compound  symmetry  case  method  result
As3CsHgO6  R3, #146  (0001) in-plane biaxial strain of -1%  PBEsol  calculated VBM–CBM gap 1.58 eV
Mg3O4Zn  Cmmm, #65  -  PBEsol  E_form -2.42 eV/atom